Computed values

Crystal & Symmetry & Method & Result \\
\hline
SrAuO2 & Cmmm & MACE-MPA-0 (machine-learned potential) & G_Hill 34.62 GPa; modulus of elasticity (Hill average) 91.58 GPa; ν (Hill average) 0.323; longitudinal wave velocity of the polycrystalline aggregate 4.025 km/s; transverse elastic wave velocity in the polycrystal 2.060 km/s; θD from elastic constants 272.0 K \\
NS2 & Im-3 & MACE-MPA-0+D3(BJ) (machine-learned potential) & G_Hill 8.13 GPa; modulus of elasticity (Hill average) 21.35 GPa; stiffness matrix element C11 39.46 GPa; stiffness matrix element C12 8.75 GPa; stiffness matrix element C44 5.16 GPa; ν (Hill average) 0.313 \\
HfCo3 & Pm-3m & SevenNet-l3i5 (machine-learned potential) & G_Hill 37.68 GPa; modulus of elasticity (Hill average) 105.6 GPa; stiffness matrix element C11 208.7 GPa; stiffness matrix element C12 161.5 GPa; stiffness matrix element C44 51.63 GPa; ν (Hill average) 0.401 \\
KNaAl2Ge2 & P4mm & PBEsol & G_Hill 9.61 GPa; modulus of elasticity (Hill average) 25.90 GPa; stiffness matrix element C11 51.41 GPa; stiffness matrix element C12 48.20 GPa; stiffness matrix element C13 14.93 GPa; stiffness matrix element C33 28.20 GPa \\
BeZnSnGeP4 & Ama2 & PET-MAD-S 1.6 (machine-learned potential) & G_Hill 47.25 GPa; modulus of elasticity (Hill average) 116.6 GPa; maximum zone-centre vibrational frequency of the computational cell 558.9 1/cm; relative energy E_rel (reference: I-4 ordering) 26.92 meV atom⁻¹; ν (Hill average) 0.234; longitudinal wave velocity of the polycrystalline aggregate 5.807 km/s \\
InCoS2 & R-3m & MACE-MPA-0 (machine-learned potential) & G_Hill 14.27 GPa; modulus of elasticity (Hill average) 38.72 GPa; stiffness matrix element C11 79.88 GPa; stiffness matrix element C12 39.61 GPa; stiffness matrix element C13 26.61 GPa; stiffness matrix element C33 65.07 GPa \\
Al5N2PAs2 & R3m & MACE-MPA-0 (machine-learned potential) & G_Hill 33.35 GPa; modulus of elasticity (Hill average) 89.58 GPa; stiffness matrix element C11 123.5 GPa; stiffness matrix element C12 73.20 GPa; stiffness matrix element C13 63.68 GPa; stiffness matrix element C33 230.9 GPa \\
Nb3Ru2Mo4 & P-3m1 & MACE-MPA-0 (machine-learned potential) & G_Hill 76.49 GPa; modulus of elasticity (Hill average) 210.0 GPa; stiffness matrix element C11 375.6 GPa; stiffness matrix element C12 214.8 GPa; stiffness matrix element C13 233.9 GPa; stiffness matrix element C33 354.3 GPa \\